Within SevenNet-l3i5 (machine-learned potential), the Rh-Sn compound Rh3Sn4 [C2/m, monoclinic] is found to have a ΔEf of -0.5 eV per atom.
Within SevenNet-0 (machine-learned potential), Sr2RuH6 [Fm-3m] is found to have a ΔEf of -0.6 eV per atom.
Within r2SCAN+rVV10, NiIn6Bi2 [P-62m] is found to have a ΔEf of 0.0 eV per atom.
the Ti-Fe-Zn compound TiFe2Zn20 [Fd-3m, cubic] was studied in SevenNet-0 (machine-learned potential), where its ΔEf equals -0.1 eV per atom.
Within PBEsol, Zr3RuO (zirconium ruthenium oxide) [Cmcm, orthorhombic] is found to have a ΔEf of -1.4 eV per atom.
Within r2SCAN+SOC, the Au-Sn-Bi compound Au2SnBi [Pmmn, orthorhombic] is found to have a ΔEf of -0.1 eV per atom.
Within LDA, Co2GaGe (cobalt gallium germanide) [Fm-3m, cubic] (remark: doubtful: it includes the strain energy of another functional's geometry) is found to have a ΔEf of -0.2 eV per atom.
Cd4ZnS3Se2 [Cm, monoclinic] was studied in r2SCAN, where its ΔEf equals -0.8 eV per atom.
Within r2SCAN+SOC, the Hf-Ta-Nb compound HfTa4Nb5 [P4/mmm, tetragonal] (remark: doubtful: it includes the strain energy of another functional's geometry) is found to have a ΔEf of 0.0 eV per atom.
Cd5Se3Te2 [R3m, rhombohedral] was studied in PBEsol, where its ΔEf equals -0.5 eV per atom.
Within LDA, MgCd3SSe3 [Pm, monoclinic] (remark: doubtful: it includes the strain energy of another functional's geometry) is found to have a ΔEf of -0.7 eV per atom.
Within r2SCAN, the Sc-Ti-Zn compound ScTi2Zn6 [P6/mmm, hexagonal] is found to have a ΔEf of -0.3 eV per atom.
PtNi2Te3SeS2 [P1, triclinic] was studied in rev-vdW-DF2, where its ΔEf equals -0.3 eV per atom.
Hf3ZrIr4Sb4 (hafnium zirconium iridium antimonide) [P-42m, tetragonal] was studied in LAK (remark: doubtful: it includes the strain energy of another functional's geometry), where its ΔEf equals -0.8 eV per atom.
V4GaGe (vanadium gallium germanide) [P4/mmm, tetragonal] was studied in PET-OMat-S (machine-learned potential), where its ΔEf equals -0.2 eV per atom.
Sn2MnTe4 (tin manganese telluride) [C2/m, monoclinic] was studied in SevenNet-l3i5 (machine-learned potential) (remark: doubtful: it relaxed to a cell whose proportions differ from the given one's by over 8%), where its ΔEf equals -0.1 eV per atom.
Within PET-MAD-S 1.6 (machine-learned potential), Hf2TaRh3Zn6 [Cmm2] is found to have a ΔEf of -0.4 eV per atom.
Within PET-OMat-S (machine-learned potential), VMn2Ga [Fm-3m] is found to have a ΔEf of -0.3 eV per atom.
Within BEEF-vdW, the Ca-Mg-In compound CaMgIn [P4/nmm, tetragonal] is found to have a ΔEf of -0.3 eV per atom.
Within r2SCAN, the Nb-Ni-Pt compound Nb8NiPt3 [C2/m, monoclinic] is found to have a ΔEf of -0.4 eV per atom.
AlGaSn2Te2 (aluminum gallium tin telluride) [P2/m, monoclinic] was studied in LDA (remark: doubtful: it includes the strain energy of another functional's geometry), where its ΔEf equals -0.1 eV per atom.
Sr10TeSSe8 [Cmmm] was studied in r2SCAN, where its ΔEf equals -2.3 eV per atom.
the Nb-Ni-Ag compound NbNi4Ag [F-43m, cubic] was studied in PBEsol, where its ΔEf equals -0.2 eV per atom.
Within r2SCAN, TiGeO4 [I4_1/a, tetragonal] is found to have a ΔEf of -2.5 eV per atom.